DFT (PBEsol) gives Au5 Bi1 In4 (P3m1, #156) a density of states within about 0.2 eV of the Fermi level of 0.350 states/eV per atom.
LDA (VWN) predicts that Ag6 Cd1 Ga1 (P4/mmm, #123) has a calculated band gap of 0.0 eV.